First-principles data

## a single Al adatom at an A step (with a square microfacet), with In in every second site of its edge, of Al(111)
transition-state theory on RPBE with r2SCAN+rVV10's prefactor results
remark: the same calculation in r2SCAN+rVV10 missed its lab check on barriers; the adatom is metastable, as it's lower once it enters or rearranges the surface; the added element's arrangement is assumed
rate constant k(25 °C) per path for descent of the step by hopping: 6800 s⁻¹
rate constant k(100 °C) per path for descent of the step by hopping: 410000 s⁻¹
rate constant k(250 °C) per path for descent of the step by hopping: 4.3e+07 s⁻¹
rate constant k(400 °C) per path for descent of the step by hopping: 5.7e+08 s⁻¹

## lone Pd adatom at a square-microfaceted A step on Hf(0001)
transition-state theory on r2SCAN+rVV10 with PBEsol's prefactor results
remark: this method missed its lab check on barriers; the slab's magnetism may be an artefact
rate constant k(25 °C) per path for descent of the step by hopping: 2.3e-09 s⁻¹
rate constant k(100 °C) per path for descent of the step by hopping: 3.9e-05 s⁻¹
rate constant k(250 °C) per path for descent of the step by hopping: 2.5 s⁻¹
rate constant k(400 °C) per path for descent of the step by hopping: 1200 s⁻¹

## lone W adatom at a square-microfaceted A step on Ag(111)
transition-state theory on PBEsol with r2SCAN+rVV10's prefactor results
remark: the same calculation in r2SCAN+rVV10 missed its lab check on barriers; the adatom is metastable, as it's lower once it enters or rearranges the surface
rate constant k(25 °C) per path for descent of the step by hopping: 9.7 s⁻¹
rate constant k(100 °C) per path for descent of the step by hopping: 1700 s⁻¹
rate constant k(250 °C) per path for descent of the step by hopping: 590000 s⁻¹
rate constant k(400 °C) per path for descent of the step by hopping: 1.5e+07 s⁻¹

## Ru adatom at a close-packed Pd(100) step
transition-state theory on RPBE with PBEsol's prefactor results
remark: the same calculation in r2SCAN+rVV10 missed its lab check on barriers; the adatom is metastable, as it's lower once it enters or rearranges the surface; the slab's magnetism may be an artefact
rate constant k(25 °C) per path for descent of the step by hopping: 1e-09 s⁻¹
rate constant k(100 °C) per path for descent of the step by hopping: 2.1e-05 s⁻¹
rate constant k(250 °C) per path for descent of the step by hopping: 1.8 s⁻¹
rate constant k(400 °C) per path for descent of the step by hopping: 970 s⁻¹

## Bi/Cu(111) (single adatom, B step, triangular microfacet)
transition-state theory on r2SCAN+rVV10 results
remark: this method missed its lab check on barriers
rate constant k(25 °C) per path for descent of the step by hopping: 11 s⁻¹
rate constant k(100 °C) per path for descent of the step by hopping: 1600 s⁻¹
rate constant k(250 °C) per path for descent of the step by hopping: 460000 s⁻¹
rate constant k(400 °C) per path for descent of the step by hopping: 1.1e+07 s⁻¹

## lone Ag adatom at a square-microfaceted A step on Os(0001)
transition-state theory on RPBE with r2SCAN+rVV10's prefactor results
remark: the same calculation in r2SCAN+rVV10 missed its lab check on barriers; only a scale, as the barrier is under 3 kT
rate constant k(250 °C) per path for descent of the step by hopping: 1.1e+11 s⁻¹
rate constant k(400 °C) per path for descent of the step by hopping: 1.9e+11 s⁻¹

## lone Zn adatom at a square-microfaceted A step on Au(111)
transition-state theory on PBEsol with r2SCAN+rVV10's prefactor results
remark: the same calculation in r2SCAN+rVV10 missed its lab check on barriers
rate constant k(25 °C) per path for descent of the step by hopping: 1.5e+09 s⁻¹
rate constant k(100 °C) per path for descent of the step by hopping: 6.8e+09 s⁻¹
rate constant k(250 °C) per path for descent of the step by hopping: 3.7e+10 s⁻¹
rate constant k(400 °C) per path for descent of the step by hopping: 9.5e+10 s⁻¹

## a single Co adatom at an A step (with a square microfacet) of Ir(111)
transition-state theory on PBEsol with r2SCAN+rVV10's prefactor results
remark: the same calculation in r2SCAN+rVV10 missed its lab check on barriers
rate constant k(25 °C) per path for descent of the step by hopping: 58000 s⁻¹
rate constant k(100 °C) per path for descent of the step by hopping: 2e+06 s⁻¹
rate constant k(250 °C) per path for descent of the step by hopping: 1.1e+08 s⁻¹
rate constant k(400 °C) per path for descent of the step by hopping: 1e+09 s⁻¹

## a single W adatom at a close-packed step of Nb(110)
transition-state theory on PBEsol results
remark: the same calculation in r2SCAN+rVV10 missed its lab check on barriers; the adatom is metastable, as it's lower once it enters or rearranges the surface
rate constant k(25 °C) per path for descent of the step by hopping: 5.6e-22 s⁻¹
rate constant k(100 °C) per path for descent of the step by hopping: 3e-15 s⁻¹
rate constant k(250 °C) per path for descent of the step by hopping: 1.4e-07 s⁻¹
rate constant k(400 °C) per path for descent of the step by hopping: 0.0025 s⁻¹

## a single In adatom at a close-packed step of Pt(100)
transition-state theory on RPBE with r2SCAN+rVV10's prefactor results
remark: the same calculation in r2SCAN+rVV10 missed its lab check on barriers
rate constant k(25 °C) per path for descent of the step by hopping: 44000 s⁻¹
rate constant k(100 °C) per path for descent of the step by hopping: 1.7e+06 s⁻¹
rate constant k(250 °C) per path for descent of the step by hopping: 1.1e+08 s⁻¹
rate constant k(400 °C) per path for descent of the step by hopping: 1.1e+09 s⁻¹

## a single Hf adatom at a B step (with a triangular microfacet) of Ti(0001)
transition-state theory on PBEsol results
remark: the same calculation in r2SCAN+rVV10 missed its lab check on barriers; the adatom is metastable, as it's lower once it enters or rearranges the surface
rate constant k(25 °C) per path for descent of the step by hopping: 1.5e-14 s⁻¹
rate constant k(100 °C) per path for descent of the step by hopping: 2.3e-09 s⁻¹
rate constant k(250 °C) per path for descent of the step by hopping: 0.0020 s⁻¹
rate constant k(400 °C) per path for descent of the step by hopping: 3.9 s⁻¹

## Pd/Ru(0001) (single adatom, B step, triangular microfacet)
transition-state theory on r2SCAN+rVV10 with PBEsol's prefactor results
remark: this method missed its lab check on barriers; the program warned about an electronic state; the slab's magnetism may be an artefact
rate constant k(25 °C) per path for descent of the step by hopping: 370 s⁻¹
rate constant k(100 °C) per path for descent of the step by hopping: 31000 s⁻¹
rate constant k(250 °C) per path for descent of the step by hopping: 4.9e+06 s⁻¹
rate constant k(400 °C) per path for descent of the step by hopping: 8.1e+07 s⁻¹